DFT results

According to harmonic transition-state theory on RPBE//rev-vdW-DF2, the reaction Si3H8* → SiH3SiH2SiH2* + H* on Si-terminated NbSi2(10-12) (remark: it probably has a faster way to split) has a log10(k$_{f}$/s⁻¹) at 200 °C of 12.9, a log10(k$_{f}$/s⁻¹) at 300 °C of 12.9, a log10(k$_{f}$/s⁻¹) at 400 °C of 12.9, a log₁₀(k_−1/s⁻¹), reverse step, per site with θ = 1 for each reacting adsorbate, T = 300 °C of 6.5 and a log10 of the reaction probability per incident gas molecule at 300 °C of -4.6. According to harmonic transition-state theory on r2SCAN+rVV10//rev-vdW-DF2, the reaction RuO* → Ru* + O* on Ru(10-15) (remark: the same calculation in rev-vdW-DF2 missed its lab check on barriers) has a log10(k$_{f}$/s⁻¹) at 200 °C of 3.8, a log10(k$_{f}$/s⁻¹) at 300 °C of 5.4, a log10(k$_{f}$/s⁻¹) at 400 °C of 6.6 and a log₁₀(k_−1/s⁻¹), reverse step, per site with θ = 1 for each reacting adsorbate, T = 300 °C of 4.9. At the harmonic transition-state theory on rev-vdW-DF2 level, MoN* dissociation to Mo* and N* on the Mo(110) surface (remark: this method missed its lab check on barriers) shows a log10(k$_{f}$/s⁻¹) at 200 °C of 7.6, a log10(k$_{f}$/s⁻¹) at 300 °C of 8.5, a log10(k$_{f}$/s⁻¹) at 400 °C of 9.2 and a log₁₀(k_−1/s⁻¹), reverse step, per site with θ = 1 for each reacting adsorbate, T = 300 °C of 8.6. According to harmonic transition-state theory on r2SCAN+rVV10//rev-vdW-DF2, RhCl(PF3)* dissociation to Rh(PF3)* + Cl* on the RhAl(110) surface exposing both Al and Rh (remark: the same calculation in rev-vdW-DF2 missed its lab check on barriers; the saddle has no imaginary mode on a rigid slab) has a log10(k$_{f}$/s⁻¹) at 200 °C of 8.4, a log10(k$_{f}$/s⁻¹) at 300 °C of 9.1, a log10(k$_{f}$/s⁻¹) at 400 °C of 9.6 and a log₁₀(k_−1/s⁻¹), reverse step, per site with θ = 1 for each reacting adsorbate, T = 300 °C of 10.2. According to harmonic transition-state theory on rev-vdW-DF2, the reaction CH2C(N)CHO* + O* → CH2C(N)CO* + OH* on Cu(111) (remark: this method missed its lab check on barriers) has a log10 of the forward rate coefficient in s⁻¹ per surface site at 200 °C, for unit coverages of the reactants of 1.5, a log10 of the forward rate coefficient in s⁻¹ per surface site at 300 °C, for unit coverages of the reactants of 3.7, a log10 of the forward rate coefficient in s⁻¹ per surface site at 400 °C, for unit coverages of the reactants of 5.2 and a log₁₀(k_−1/s⁻¹), reverse step, per site with θ = 1 for each reacting adsorbate, T = 300 °C of 5.3. According to harmonic transition-state theory on r2SCAN+rVV10//rev-vdW-DF2, the reaction Ni(Me-amd)2* → Ni(Me-amd)* + Me-amd* on Ni/Si-terminated NiSi(111) (Me-amd: N,N'-dimethylacetamidinate) (remark: the same calculation in rev-vdW-DF2 missed its lab check on barriers) has a log10(k$_{f}$/s⁻¹) at 200 °C of 10.3, a log10(k$_{f}$/s⁻¹) at 300 °C of 10.7, a log10(k$_{f}$/s⁻¹) at 400 °C of 11.0, a log₁₀(k_−1/s⁻¹), reverse step, per site with θ = 1 for each reacting adsorbate, T = 300 °C of -1.3 and a log10 of the reaction probability per incident gas molecule at 300 °C of 0.0. At the harmonic transition-state theory on optB88-vdW//rev-vdW-DF2 level, the surface reaction SiBr$_{2}$Cl(ads) → SiBr$_{2}$(ads) + Cl(ads) on C49-TiSi$_{2}$(021) with Si termination (lattice parameters a < c < b) (remark: the same calculation in rev-vdW-DF2 missed its lab check on barriers; the saddle has no imaginary mode on a rigid slab; the barrier may be too low, as DFT didn't follow the whole path) shows a log10(k$_{f}$/s⁻¹) at 200 °C of 8.1, a log10(k$_{f}$/s⁻¹) at 300 °C of 8.8, a log10(k$_{f}$/s⁻¹) at 400 °C of 9.4 and a log₁₀(k_−1/s⁻¹), reverse step, per site with θ = 1 for each reacting adsorbate, T = 300 °C of 4.1. At the harmonic transition-state theory on optB88-vdW//rev-vdW-DF2 level, *CH$_{3}$N(CH$_{2}$)CH$_{3}$ → *CH$_{3}$N(CH$_{2}$)CH$_{2}$ + *H over Ni(111) (remark: the same calculation in rev-vdW-DF2 missed its lab check on barriers) shows a log10(k$_{f}$/s⁻¹) at 200 °C of 4.4, a log10(k$_{f}$/s⁻¹) at 300 °C of 5.8, a log10(k$_{f}$/s⁻¹) at 400 °C of 6.8 and a log₁₀(k_−1/s⁻¹), reverse step, per site with θ = 1 for each reacting adsorbate, T = 300 °C of 5.5.